First-principles data

bond scission of adsorbed CHC(O)CC(O)O that gives CC(O)CC(O)O* and H* on iridium (100)
functional: harmonic transition-state theory on optB88-vdW//rev-vdW-DF2
remark: the same calculation in rev-vdW-DF2 missed its lab check on barriers
log10 of the forward rate coefficient in s⁻¹ at 200 °C: 3.6
log10 of the forward rate coefficient in s⁻¹ at 300 °C: 5.3
log10 of the forward rate coefficient in s⁻¹ at 400 °C: 6.5
base-10 logarithm of the per-site reverse rate constant in s⁻¹ at 300 °C and unit coverages: 6.6

diamond cubic Si (Fd-3m), Au on Si's site next to interstitial Na, in its lowest form at each charge
functional: HSE
remark: the spin is unsure
(0/-) acceptor level above the valence band: 0.79 eV
pressure coefficient of the energy separation from the VBM up to the (0/-1) level: 8 meV/GPa
pressure dependence of the (0/-1) level depth below EC, d(EC − ET)/dP: -26 meV/GPa